Computed values

Ni3Mg2B (space group R-3m), V_Mg[0] center, relative to the pure elements, supercell of 24 atoms; MACE-MPA-0 (machine-learned potential); defect formation energy: 1.4 eV
InAu2Y2 (space group P4/mbm), V_Y[0] center, relative to the pure elements, supercell of 30 atoms; HSE06 (remark: doubtful: it includes the strain energy of another functional's geometry); defect formation energy: 3.3 eV
AuPt2Mg3 (space group P4/mmm), V_Pt[0] center, relative to the pure elements, supercell of 54 atoms; r2SCAN+SOC (remark: doubtful: it includes the strain energy of another functional's geometry); defect formation energy: 1.8 eV
Pb7SeTe6 (space group I4/mmm), V_Pb[0] center (site 2 of 4), relative to the pure elements, supercell of 28 atoms; r2SCAN; defect formation energy: 1.9 eV
Y8Si3Te3Se (space group R-3m), V_Si[0] center, relative to the pure elements, supercell of 30 atoms; HSE06 (remark: doubtful: it includes the strain energy of another functional's geometry); defect formation energy: 2.7 eV
Sn3GeSi2 (space group I-4m2), neutral Sn-on-Ge antisite, 30-atom cell, from the pure elements; r2SCAN; defect formation energy: 0.2 eV
KH3Cu2P2O8F2 (space group C2/m), V_H[0] center (2-fold site), relative to the pure elements, supercell of 36 atoms; r2SCAN; defect formation energy: 2.4 eV
SnPtTi6 (space group Pm-3), V_Sn[0] center, relative to the pure elements, supercell of 32 atoms; HSE06 (remark: doubtful: it includes the strain energy of another functional's geometry); defect formation energy: 4.5 eV
HgZn2Se2Te (space group P3m1), neutral Te vacancy, 24-atom cell, from the pure elements; PBEsol; defect formation energy: 1.7 eV
BiSnCoLa4 (space group P21/m), Co_Sn[0] center, relative to the pure elements, supercell of 28 atoms; HSE06 (remark: doubtful: it includes the strain energy of another functional's geometry); defect formation energy: 4.2 eV
Al2HgSeTe3 (space group P1), Se_Te[0] center (site 1 of 3), relative to the pure elements, supercell of 35 atoms; HSE06; defect formation energy: -0.5 eV
Au3CsS2 (space group P-3m1), Au_S[0] center, relative to the pure elements, supercell of 36 atoms; r2SCAN; defect formation energy: 2.6 eV
RuV15 (space group Pm-3m), Vac_V[0] center (site 4 of 4), 32-atom supercell, Ru-rich conditions; HSE06 (remark: doubtful: it includes the strain energy of another functional's geometry); defect formation energy: 2.6 eV
Sn2Cu3Ni3 (space group Pmmm), V_Ni[0] center (next to 6 Cu, 2 Ni and 4 Sn), relative to the pure elements, supercell of 32 atoms; rev-vdW-DF2 (remark: doubtful: it includes the strain energy of another functional's geometry); defect formation energy: 0.5 eV
BiFe2Ba3O9 (space group P-3m1), V_Ba[0] center (site 1 of 2), relative to the pure elements, supercell of 30 atoms; r2SCAN; defect formation energy: 9.4 eV
InNiZrLi (space group F-43m), In_Ni[0] center, relative to the pure elements, supercell of 32 atoms; PBEsol; defect formation energy: 2.7 eV